Computed values

Formula & Space group & Case & Method & Result \\
\hline
orthorhombic NiBiO3 & - & +3% biaxial (001) strain at constant perpendicular cell length & LDA & D(E) averaged from about 0.4 eV below to about 0.4 eV above E_F 0.516 states/eV per atom; average in-plane stress (σ_xx + σ_yy)/2 (tensile > 0) 11.24 GPa \\
TaSi3C2Ge2 & P3m1, No. 156 & - & PBEsol & lowest q = 0 optical phonon frequency ν_opt (minus sign if imaginary) -30.77 cm⁻¹ \\